Calculated properties

* Sr8Mn7O22 in Cmce, temperature: 300: r2SCAN+U r2SCAN+U BTE 4ph share of heat-carrying phonon scattering at T = 300 K 10.3 %, phonon mean free path at 50% cumulative lattice thermal conductivity at 300 K (BTE, r2SCAN+U) 5.9 nm
* CaCuPt2O6 in Cmmm, temperature: 300: r2SCAN+U r2SCAN+U BTE 4ph share of heat-carrying phonon scattering at T = 300 K 5.0 %, phonon mean free path at 50% cumulative lattice thermal conductivity at 300 K (BTE, r2SCAN+U) 130.6 nm